Within DFT-r2SCAN, BaLaAu₂Sn₂ [P3̄m1, #164] is found to have a CIE 1976 lightness of 69, an a* of 6, a yellowness (b*) of 5 and a metric chroma C*ab of 8.

Pd₅Pt [Cmmm, #65] was studied in DFT-r2SCAN, where its CIE 1976 lightness equals 88, its a* equals 1, its yellowness (b*) equals 2 and its metric chroma C*ab equals 3.

LaNiRhGe₂ [P4/nmm, #129] was studied in DFT-r2SCAN, where its CIE 1976 lightness equals 77, its a* equals -3, its yellowness (b*) equals 6 and its metric chroma C*ab equals 7.

Within DFT-r2SCAN, NdOs4Sb12 [Im-3] is found to have a CIE 1976 lightness of 74, an a* of 0.00, a yellowness (b*) of -4 and a metric chroma C*ab of 4.

Y₆In₂N [Fm3̄m, #225] was studied in DFT-r2SCAN, where its CIE 1976 lightness equals 76, its a* equals 7, its yellowness (b*) equals 2 and its metric chroma C*ab equals 7.

Within DFT-r2SCAN, TaSi [Immm, #71] is found to have a CIE 1976 lightness of 76, an a* of 2, a yellowness (b*) of 2 and a metric chroma C*ab of 3.

Y₁₂Ni₅Ga [Immm, #71] was studied in DFT-r2SCAN, where its CIE 1976 lightness equals 78, its a* equals 1, its yellowness (b*) equals 2 and its metric chroma C*ab equals 2.

Within DFT-r2SCAN, MgAu₆Ge [P4/mmm, #123] is found to have a CIE 1976 lightness of 85, an a* of 1, a yellowness (b*) of 10 and a metric chroma C*ab of 10.

Within DFT-r2SCAN, SrRh6Ge3Si [P-6m2] is found to have a CIE 1976 lightness of 78, an a* of 0.00, a yellowness (b*) of 5 and a metric chroma C*ab of 5.

Mn₂FeGe₃ [Cmmm, #65] was studied in DFT-r2SCAN, where its CIE 1976 lightness equals 77, its a* equals 0.00, its yellowness (b*) equals 6 and its metric chroma C*ab equals 6.

Within DFT-r2SCAN, ScCo2 [Fd-3m] is found to have a CIE 1976 lightness of 81, an a* of 2, a yellowness (b*) of -1 and a metric chroma C*ab of 2.

Within DFT-r2SCAN, SrAu7In2Si2 [C2/m] is found to have a CIE 1976 lightness of 84, an a* of -1, a yellowness (b*) of 3 and a metric chroma C*ab of 3.

TaNb₆Sn [Pm3̄, #200] was studied in DFT-r2SCAN, where its CIE 1976 lightness equals 82, its a* equals 0.00, its yellowness (b*) equals 2 and its metric chroma C*ab equals 2.

BaIn2Bi [P4/mmm] was studied in r²SCAN+rVV10, where its CIE 1976 lightness equals 86, its a* equals 2, its yellowness (b*) equals 0.00 and its metric chroma C*ab equals 2.

YPdIn [P6̄2m, #189] was studied in DFT-r2SCAN, where its CIE 1976 lightness equals 76, its a* equals -5, its yellowness (b*) equals 0.00 and its metric chroma C*ab equals 5.

InMo₆Se₈ Chevrel phase was studied in DFT-r2SCAN, where its CIE 1976 lightness equals 70, its a* equals 2, its yellowness (b*) equals 0.00 and its metric chroma C*ab equals 2.

TaAg₂Au₈ [Immm, #71] was studied in DFT-r2SCAN, where its CIE 1976 lightness equals 83, its a* equals -1, its yellowness (b*) equals 0.00 and its metric chroma C*ab equals 1.

Within DFT-r2SCAN, ordered CaGa₁.₅Al₂.₅ [Ibam, #72] is found to have a CIE 1976 lightness of 82, an a* of -1, a yellowness (b*) of -3 and a metric chroma C*ab of 3.

TaCoGe [Pnma, #62] was studied in DFT-r2SCAN, where its CIE 1976 lightness equals 77, its a* equals 0.00, its yellowness (b*) equals 1 and its metric chroma C*ab equals 1.

Au4GaGe [P4/mmm] was studied in DFT-r2SCAN, where its CIE 1976 lightness equals 89, its a* equals 3, its yellowness (b*) equals 14 and its metric chroma C*ab equals 14.

Within DFT-r2SCAN, FeB-type LaCu is found to have a CIE 1976 lightness of 83, an a* of -3, a yellowness (b*) of 11 and a metric chroma C*ab of 12.

Within DFT-r2SCAN, Y3Ni6Zn5 [Immm] is found to have a CIE 1976 lightness of 81, an a* of -1, a yellowness (b*) of 4 and a metric chroma C*ab of 4.

Within DFT-r2SCAN, Zr₂Cu₂In [P4/mbm, #127] is found to have a CIE 1976 lightness of 79, an a* of -2, a yellowness (b*) of 4 and a metric chroma C*ab of 4.

Ti₄Co₅Ga [P4/mmm, #123] was studied in DFT-r2SCAN, where its CIE 1976 lightness equals 76, its a* equals 0.00, its yellowness (b*) equals -3 and its metric chroma C*ab equals 3.

SrCu₂Zn₁₀ [Fmmm, #69] was studied in DFT-r2SCAN, where its CIE 1976 lightness equals 88, its a* equals 1, its yellowness (b*) equals 1 and its metric chroma C*ab equals 1.

Pt₇Sb [Fm3̄m, #225] was studied in DFT-r2SCAN, where its CIE 1976 lightness equals 83, its a* equals -4, its yellowness (b*) equals 4 and its metric chroma C*ab equals 6.

Within DFT-r2SCAN, Hf₃RhPd₂Al₃ [P6̄2m, #189] is found to have a CIE 1976 lightness of 80, an a* of 1, a yellowness (b*) of 4 and a metric chroma C*ab of 4.

Within DFT-r2SCAN, Heusler Ni₂HfSn is found to have a CIE 1976 lightness of 72, an a* of -2, a yellowness (b*) of 1 and a metric chroma C*ab of 2.

Y₂Pd₂Ge [C2/c, #15] was studied in DFT-r2SCAN, where its CIE 1976 lightness equals 76, its a* equals 0.00, its yellowness (b*) equals 6 and its metric chroma C*ab equals 6.

Within DFT-r2SCAN, BaMg₄Pd [Pmma, #51] is found to have a CIE 1976 lightness of 84, an a* of -1, a yellowness (b*) of 1 and a metric chroma C*ab of 1.

Ca2IrZn3 [R-3m] was studied in DFT-r2SCAN, where its CIE 1976 lightness equals 82, its a* equals 1, its yellowness (b*) equals 8 and its metric chroma C*ab equals 8.

Within DFT-r2SCAN, Y₂Au₃Zn₂ [Cmcm, #63] is found to have a CIE 1976 lightness of 83, an a* of 4, a yellowness (b*) of 9 and a metric chroma C*ab of 9.